Task: estimate the r2SCAN result for Ag2Au3Sb [Cmmm].
Answer: density of states at the Fermi level with spin-orbit coupling 0.28 per eV per atom

Q: What does r2SCAN give for Ba2HfTaS6 [R-3m]?
A: The density of states at the Fermi level with spin-orbit coupling is 0.12 per eV per atom.

Q: What does r2SCAN give for orthorhombic PtRh<sub>5</sub>Ta<sub>6</sub> [Immm]?
A: The density of states at the Fermi level with spin-orbit coupling is 0.66 per eV per atom and the cohesive energy with SOC is 6.92 eV/atom.

Task: estimate the r2SCAN result for triclinic Au<sub>7</sub>Ag<sub>4</sub>Ge [P-1].
Answer: density of states at the Fermi level with spin-orbit coupling 0.29 per eV per atom

Task: estimate the r2SCAN result for orthorhombic Zn<sub>3</sub>AuY [Cmcm].
Answer: density of states at the Fermi level with spin-orbit coupling 0.43 per eV per atom

Task: estimate the r2SCAN result for tetragonal Pt<sub>6</sub>PdHf [P4/mmm].
Answer: density of states at the Fermi level with spin-orbit coupling 0.86 per eV per atom

Q: What does r²SCAN+rVV10 give for CsAm2Cl8 [C2/m]?
A: The density of states at the Fermi level with spin-orbit coupling is 0.83 per eV per atom.

Q: What does r2SCAN give for orthorhombic Sn<sub>5</sub>Cu<sub>6</sub>Y<sub>3</sub> [Immm]?
A: The density of states at the Fermi level with spin-orbit coupling is 0.26 per eV per atom.

Task: estimate the r²SCAN+rVV10 result for Sr4Zn3Sb8 [I-42m].
Answer: density of states at the Fermi level with spin-orbit coupling 0.47 per eV per atom

Q: What does r2SCAN give for Pt8Ag [P-31m]?
A: The density of states at the Fermi level with spin-orbit coupling is 1.33 per eV per atom.

Task: estimate the r2SCAN result for monoclinic Sn<sub>2</sub>Co<sub>2</sub>Ca [C2/m].
Answer: density of states at the Fermi level with spin-orbit coupling 0.49 per eV per atom

Task: estimate the r2SCAN result for rhombohedral Tc<sub>2</sub>PbO<sub>6</sub> [R-3m].
Answer: density of states at the Fermi level with spin-orbit coupling 0.20 per eV per atom

Task: estimate the r2SCAN result for orthorhombic Au<sub>2</sub>Mg<sub>2</sub>Ba<sub>7</sub> [Cmmm].
Answer: density of states at the Fermi level with spin-orbit coupling 0.99 per eV per atom

Task: estimate the r²SCAN+rVV10 result for orthorhombic Bi<sub>3</sub>Rh<sub>2</sub>Ca<sub>3</sub> [Cmcm].
Answer: density of states at the Fermi level with spin-orbit coupling 0.47 per eV per atom

Q: What does r2SCAN give for monoclinic Bi<sub>2</sub>NbTi<sub>8</sub> [C2/m]?
A: The density of states at the Fermi level with spin-orbit coupling is 0.44 per eV per atom.

Q: What does r²SCAN+rVV10 give for rhombohedral GaSb [R-3m]?
A: The density of states at the Fermi level with spin-orbit coupling is 0.002 per eV per atom.

Task: estimate the r2SCAN result for Hf2Ge [I4/mcm].
Answer: density of states at the Fermi level with spin-orbit coupling 0.37 per eV per atom

Task: estimate the r2SCAN result for cubic IrRhNbMg [F-43m].
Answer: density of states at the Fermi level with spin-orbit coupling 0.83 per eV per atom and cohesive energy with SOC 5.48 eV/atom

Task: estimate the r2SCAN result for tetragonal PdNb<sub>2</sub>Ta<sub>2</sub> [I4/mmm].
Answer: density of states at the Fermi level with spin-orbit coupling 0.77 per eV per atom

Task: estimate the r²SCAN+rVV10 result for monoclinic NbHfSe<sub>4</sub> [P2/m].
Answer: density of states at the Fermi level with spin-orbit coupling 0.39 per eV per atom

Q: What does r2SCAN give for Sc4Co3Au [P4/mmm]?
A: The density of states at the Fermi level with spin-orbit coupling is 0.36 per eV per atom.

Task: estimate the r2SCAN result for tetragonal AgMn<sub>2</sub>Hf<sub>3</sub> [P4/mmm].
Answer: density of states at the Fermi level with spin-orbit coupling 0.60 per eV per atom

Q: What does r2SCAN give for Y12Co6Sn [Im-3]?
A: The density of states at the Fermi level with spin-orbit coupling is 0.53 per eV per atom.

Task: estimate the r2SCAN result for rhombohedral Os<sub>2</sub>Ti<sub>5</sub> [R-3m].
Answer: density of states at the Fermi level with spin-orbit coupling 0.69 per eV per atom and cohesive energy with SOC 6.05 eV/atom